DFT results

| Crystal | Functional | Remark | Log10 of the forward rate constant in s⁻¹ (200 °C) | Log10 of the forward rate constant in s⁻¹ (300 °C) | Log10 of the forward rate constant in s⁻¹ (400 °C) |
|---|---|---|---|---|---|
| reaction [CH3][N]1[SiH]2[N]([CH3])[C]12[CH3]* → cyclo[C(CH3)(NCH3)N(CH3)SiH]* on Ni/Si-terminated NiSi(010) (axes b < a < c) | harmonic transition-state theory on r2SCAN+rVV10//rev-vdW-DF2 | the same calculation in rev-vdW-DF2 missed its lab check on barriers; a pose with a barely broken bond is lower; it probably has a faster way to split; further bonds break past the saddle | 8.9 | 9.7 | 10.3 |